First-principles data

| Crystal | Symmetry | Case | Functional | Remark | Energy of formation [eV] |
|---|---|---|---|---|---|
| CHf<sub>3</sub>N<sub>5</sub>Zr<sub>3</sub> | #25 | neutral hafnium-on-zirconium antisite defect (site 3 of 3), 24-site supercell, all Δμ = 0 relative to the elemental phases | HSE06 | doubtful: it includes the strain energy of another functional's geometry | 0.19 |
| Cd<sub>5</sub>S<sub>4</sub>Se<sub>2</sub>Zn | #25 | neutral zinc-on-cadmium antisite defect (next to 3 S and 1 Se), 24-site supercell, all Δμ = 0 relative to the elemental phases | PBEsol | - | -0.22 |
| Au<sub>2</sub>Ti<sub>3</sub>Zr<sub>3</sub> | #25 | neutral zirconium vacancy (site 2 of 2), 32-site supercell, all Δμ = 0 relative to the elemental phases | vdW-DF3-opt2 | doubtful: it includes the strain energy of another functional's geometry | 1.96 |
| Ag<sub>6</sub>Ga<sub>8</sub>In | #148 | neutral silver vacancy, 30-site supercell, all Δμ = 0 relative to the elemental phases | r2SCAN | - | 0.36 |
| O<sub>4</sub>SiTi | #113 | neutral interstitial oxygen, 48-site supercell, all Δμ = 0 relative to the elemental phases | r2SCAN+rVV10 | - | 2.20 |
| RuGa | P4/mmm | neutral Ru vacancy, under -1.5% of biaxial strain in the (001) plane, 32-atom cell, Ga-rich | PET-MAD-S 1.6 (machine-learned potential) | - | -0.07 |
| AsS<sub>2</sub>Sb<sub>2</sub> | - | neutral antimony vacancy (3-fold site) in a sheet, 30-site supercell, all Δμ = 0 relative to the elemental phases | PBEsol | - | 1.83 |
| YCuSi | P63/mmc | neutral Y interstitial, 24-atom cell, from the pure elements | HSE06 | doubtful: it includes the strain energy of another functional's geometry | 3.69 |
| Cu<sub>5</sub>Ge | #65 | neutral germanium-on-copper antisite defect (site 1 of 3), 36-atom cell, Ge-rich growth conditions | HSE06 | doubtful: it includes the strain energy of another functional's geometry | 0.74 |
| Lu<sub>2</sub>O<sub>5</sub>Ti | #15 | neutral lutetium vacancy, 32-site supercell, all Δμ = 0 relative to the elemental phases | r2SCAN | - | 13.14 |
| CaTe<sub>3</sub>Y<sub>2</sub> | #164 | neutral tellurium-on-calcium antisite defect, 24-site supercell, all Δμ = 0 relative to the elemental phases | HSE06 | doubtful: it includes the strain energy of another functional's geometry | 2.27 |
| Ag<sub>2</sub>O<sub>4</sub>P | #139 | neutral oxygen vacancy, 28-site supercell, all Δμ = 0 relative to the elemental phases | PBEsol | - | 2.32 |
| Al<sub>4</sub>As<sub>7</sub>Ga<sub>4</sub>Sb | #8 | neutral arsenic vacancy (site 3 of 7), 32-site supercell, all Δμ = 0 relative to the elemental phases | PBEsol | - | 3.46 |
| HfO<sub>6</sub>Ti<sub>2</sub> | #8 | neutral interstitial oxygen, 36-site supercell, all Δμ = 0 relative to the elemental phases | r2SCAN | - | 1.64 |
| BaSrFe2O6 | P4/mmm | neutral Sr vacancy, 40-atom cell, from the pure elements | MS-B86bl | doubtful: it includes the strain energy of another functional's geometry | 8.13 |
| Ga<sub>4</sub>P<sub>3</sub>Sb | #160 | neutral gallium-on-phosphorus antisite defect (site 2 of 3), 32-site supercell, all Δμ = 0 relative to the elemental phases | MS0 | doubtful: it includes the strain energy of another functional's geometry | 2.12 |
| AuInNi<sub>4</sub> | #216 | neutral nickel-on-indium antisite defect, 24-site supercell, all Δμ = 0 relative to the elemental phases | HSE06 | not the ground state; doubtful: it includes the strain energy of another functional's geometry | 1.45 |
| LaO<sub>8</sub>Si<sub>2</sub>Ta | #82 | neutral interstitial silicon, 24-site supercell, all Δμ = 0 relative to the elemental phases | r2SCAN | - | 4.00 |
| YTi3Pd12 | P4/mmm | neutral Ti vacancy (site 2 of 2), 32-atom cell, from the pure elements | PET-OMat-S (machine-learned potential) | - | 3.59 |
| Ba<sub>3</sub>Co<sub>4</sub>Ge<sub>4</sub> | #217 | neutral interstitial cobalt, 33-site supercell, all Δμ = 0 relative to the elemental phases | HSE06 | doubtful: it includes the strain energy of another functional's geometry | 2.77 |
| GeSiTi<sub>2</sub>V<sub>2</sub> | #99 | neutral germanium vacancy, 24-site supercell, all Δμ = 0 relative to the elemental phases | LDA | doubtful: it includes the strain energy of another functional's geometry | 4.35 |
| Ga<sub>4</sub>IrPd<sub>3</sub>Y<sub>2</sub> | #115 | neutral gallium vacancy (site 3 of 3), 30-site supercell, all Δμ = 0 relative to the elemental phases | TM | doubtful: it includes the strain energy of another functional's geometry | 1.96 |
| CuMgPdZr | #216 | neutral zirconium vacancy, 32-site supercell, all Δμ = 0 relative to the elemental phases | HSE06 | doubtful: it includes the strain energy of another functional's geometry | 2.38 |
| Ge<sub>5</sub>Se<sub>2</sub>Sn<sub>3</sub>Te<sub>6</sub> | #8 | neutral selenium vacancy (next to 3 Ge and 3 Sn), 48-site supercell, all Δμ = 0 relative to the elemental phases | rev-vdW-DF2 | doubtful: it includes the strain energy of another functional's geometry | 2.55 |
| PbSe<sub>4</sub>Sn<sub>3</sub> | #65 | neutral lead-on-tin antisite defect (site 1 of 2), 32-site supercell, all Δμ = 0 relative to the elemental phases | LDA | doubtful: it includes the strain energy of another functional's geometry | -0.26 |
| Pt5S5Se3Te2 | P3m1 | neutral Pt-on-Se antisite (site 2 of 3), 45-atom cell, from the pure elements | rVV10 | - | 0.88 |
| O<sub>5</sub>RuW | #38 | neutral ruthenium vacancy, 28-site supercell, all Δμ = 0 relative to the elemental phases | PBEsol | - | 3.83 |
| Ni<sub>4</sub>RhTa | #216 | neutral rhodium vacancy, 24-site supercell, all Δμ = 0 relative to the elemental phases | AM05 | doubtful: it includes the strain energy of another functional's geometry | 3.16 |
| Sn3As2Se6 | P-3 | neutral Se vacancy, 33-atom cell, from the pure elements | r2SCAN | - | 0.73 |
| Nb<sub>3</sub>Sn<sub>2</sub>V<sub>4</sub> | #164 | neutral tin-on-niobium antisite defect (next to 6 Sn and 8 V), 36-site supercell, all Δμ = 0 relative to the elemental phases | HSE06 | doubtful: it includes the strain energy of another functional's geometry | 0.04 |
| La2PtZn3Ga4 | P-4m2 | neutral Pt vacancy, 40-atom cell, from the pure elements | optPBE-vdW | doubtful: it includes the strain energy of another functional's geometry | 2.08 |
| CdZn5SSe5 | P3m1 | neutral Zn vacancy (site 5 of 5), 36-atom cell, from the pure elements | r2SCAN+D3(BJ) | - | 3.97 |